Simulation summary

With r2SCAN + Landauer transport, we obtain for Mg at the Σ5 (310)[001] symmetric tilt grain boundary in bcc W (substituting for W, 6.3 solute atoms per nm²) (remark: this method missed its lab check on pure metals' clean boundaries; the solute changed the boundary's structure; may not be converged) a solute-induced increase in specific grain boundary resistance of 1.43 fΩ m², a RA of 2.57 fΩ m², an average electron reflection coefficient of 69.1 % and a G/A (Landauer) of 0.2693 ×10¹⁵ S/m².